DFT results

We ran HISS on φ-AgIn₂ (-0.75% [001] uniaxial strain) and found that its mean density of states in a window of roughly ±0.2 eV centred on EF is 0.297 states/eV per atom.
When monoclinic NbRe₄Ta₂ (C2/m) is calculated with r2SCAN meta-GGA, the mean density of states in a window of roughly ±0.2 eV centred on EF is 0.564 states/eV per atom, the Hill shear modulus is 147.4 GPa, the isotropic Young's modulus in the Voigt–Reuss–Hill (VRH) scheme is 380.0 GPa, the ν (Hill average) is 0.289, the longitudinal sound speed in the polycrystalline material is 5.280 km s⁻¹ and the vt (polycrystal) is 2.878 km s⁻¹.
When tetragonal CdNi₂Se₅Zn₂ (I-4m2) is calculated with r2SCAN meta-GGA, the mean density of states in a window of roughly ±0.2 eV centred on EF is 0.553 states/eV per atom.
When orthorhombic BaO₆Ru₂Sr (Imm2) (+1.5% [001] uniaxial strain, lateral dimensions fixed) is calculated with MS-PBEl, the mean density of states in a window of roughly ±0.2 eV centred on EF is 0.247 states/eV per atom, the spin polarization near EF is -90.46 % and the largest local magnetic moment (spin contribution) is 1.378 μB.
We ran OFR2 on orthorhombic CGe₇ (Pmm2) (biaxially strained by +3% in the (010) plane) and found that its mean density of states in a window of roughly ±0.2 eV centred on EF is 0.078 states/eV per atom.
We ran mBEEF on tetragonal InBi (indium bismuthide) (P4/nmm) (biaxially strained by +1.6% in the (110) plane) (remark: doubtful: the k-mesh, or the interpolation on it, may be too coarse) and found that its mean density of states in a window of roughly ±0.2 eV centred on EF is 0.235 states/eV per atom and its mean carrier speed at the Fermi energy is 6.088 10⁵ m/s.
We ran r2SCAN meta-GGA on orthorhombic CdSSeSn (Pmm2) and found that its mean density of states in a window of roughly ±0.2 eV centred on EF is 0.189 states/eV per atom.
We ran WC on hexagonal Pd₂Sn (P6₃/mmc) and found that its mean density of states in a window of roughly ±0.2 eV centred on EF is 0.430 states/eV per atom.
We ran DFT (PBEsol) on Ni3Pd2Cu (P-3m1) (at 3 GPa) and found that its mean density of states in a window of roughly ±0.2 eV centred on EF is 1.451 states/eV per atom, its spin polarization near EF is -68.55 % and its largest local magnetic moment (spin contribution) is 0.750 μB.
When rhombohedral Co₃Cu₂Ni₂ (R3m) (under 3 GPa) is calculated with MS-B86bl, the mean density of states in a window of roughly ±0.2 eV centred on EF is 0.737 states/eV per atom, the spin polarization near EF is -59.79 % and the largest local magnetic moment (spin contribution) is 1.824 μB.
When cubic Cu₂LaMg (Fm-3m) is calculated with DFT (PBEsol), the mean density of states in a window of roughly ±0.2 eV centred on EF is 0.802 states/eV per atom and the mean carrier speed at the Fermi energy is 4.027 10⁵ m/s.
Experiment gives CoPd (phase not stated) at ambient pressure an ordered moment of 2 μB (for Co, neutron diffraction). We ran MN15-L on CoPd (R-3m) (at 12 GPa) and found that its mean density of states in a window of roughly ±0.2 eV centred on EF is 0.844 states/eV per atom, its mean carrier speed at the Fermi energy is 4.317 10⁵ m/s, its spin polarization near EF is -74.83 % and its largest local magnetic moment (spin contribution) is 2.162 μB.
We ran HSE06 hybrid DFT on tetragonal IrTi (P4/mmm) and found that its mean density of states in a window of roughly ±0.2 eV centred on EF is 0.581 states/eV per atom and its mean carrier speed at the Fermi energy is 5.794 10⁵ m/s.
We ran r2SCAN+rVV10 on trigonal MoN₂Nb₃ (P3m1) and found that its mean density of states in a window of roughly ±0.2 eV centred on EF is 0.511 states/eV per atom.
We ran DFT (PBEsol) on tetragonal SbScY (I4/mmm) and found that its mean density of states in a window of roughly ±0.2 eV centred on EF is 1.377 states/eV per atom, its Hill shear modulus is 42.28 GPa, its isotropic Young's modulus in the Voigt–Reuss–Hill (VRH) scheme is 106.9 GPa, its c11 is 110.2 GPa, its c12 is 54.22 GPa and its c13 is 51.69 GPa.
We ran r2SCAN meta-GGA on tetragonal Ag₂CuInS₄ (I-42m) ((001)-plane biaxial strain: +1.6%, cell clamped out of plane) (remark: doubtful: the average over energy may be far from the value at the Fermi level itself, and can even change the other way) and found that its mean density of states in a window of roughly ±0.2 eV centred on EF is 0.733 states/eV per atom.
When tetragonal Ba₂IrO₄ (I4/mmm) (biaxially strained by -2% in the (001) plane) is calculated with r2SCAN meta-GGA, the mean density of states in a window of roughly ±0.2 eV centred on EF is 0.480 states/eV per atom, the E_strained − E_unstrained is 13.71 meV atom⁻¹ and the average in-plane normal stress (+ tensile, − compressive) is -7.208 GPa.
We ran DFT (PBEsol) on Mg2Zr2Mn (I4/mmm) and found that its mean density of states in a window of roughly ±0.2 eV centred on EF is 0.753 states/eV per atom.
We ran MGGAC on Pu4As3P (Pm-3m) (+1.5% biaxial strain in the (001) plane, other dimensions held) and found that its mean density of states in a window of roughly ±0.2 eV centred on EF is 1.048 states/eV per atom, its spin polarization near EF is 86.38 % and its largest local magnetic moment (spin contribution) is 4.919 μB.
When tetragonal FeSc₄ (I4/m) is calculated with WC, the mean density of states in a window of roughly ±0.2 eV centred on EF is 1.039 states/eV per atom.
We ran vdW-DF3-opt2 on tetragonal Ag₄Mg₂Sr (I4/mmm) (+3% [110] uniaxial strain) (remark: doubtful) and found that its mean density of states in a window of roughly ±0.2 eV centred on EF is 0.343 states/eV per atom.
When TaPdHg2 (P4/mmm) (on the lattice of ZrPdHg2) is calculated with TPSS, the mean density of states in a window of roughly ±0.2 eV centred on EF is 1.080 states/eV per atom.
When LaYCu4Si4 (Cmmm) is calculated with HSE06 hybrid DFT, the mean density of states in a window of roughly ±0.2 eV centred on EF is 0.203 states/eV per atom.
We ran mBEEF on tetragonal FeNi₄Pt₄Ru (P4mm) (biaxially strained by +1.5% in the (110) plane) and found that its mean density of states in a window of roughly ±0.2 eV centred on EF is 0.912 states/eV per atom, its spin polarization near EF is -43.24 % and its largest local magnetic moment (spin contribution) is 3.127 μB.